{"compound": "RuCp2 adsorbed on bare 4H-SiC(11-20)", "system": "coverage 0.93 per nm², intact", "method": "r2SCAN+rVV10", "remark": "partly dissociated, with a bond stretched by over 18%", "min. d(Ru–Si), adsorbate Ru to surface Si [Å]": 2.43, "min. d(Ru–C), adsorbate Ru to surface C [Å]": 2.33, "min. d(C–Si), adsorbate C to surface Si [Å]": 1.87, "shortest adsorbate C–surface C bond length [Å]": 1.55, "largest change in ruthenium-carbon bond length on adsorption [Å]": 0.864, "largest change in carbon-carbon bond length on adsorption [Å]": 0.157}